Calculated properties

hcp ruthenium(0001) / CsCl-structured RuSi(110), listed from the bottom up, matched at 15:8 surface cells, strained by up to 0.8%, close-packed rows parallel
functional: r²SCAN
remark: an idealized interface
net Bader charge per unit area of the lower Ru: -1.0 e/nm²
areal net Bader charge of the upper RuSi: 1.0 e/nm²

Ru/a-TaN/Ru junction with an approximately 15 Å film of melt-quenched TaN between hcp Ru(0001) slabs, the lowest in energy of 3 small samples, listed from the bottom up, close-packed rows parallel
functional: r²SCAN
remark: a learned potential made the glass
net Bader charge per unit area of the lower Ru: -0.3 e/nm²
net sheet charge density of the TaN (Bader partitioning): 4.7 e/nm²
net Bader charge per unit area of the upper Ru: -4.5 e/nm²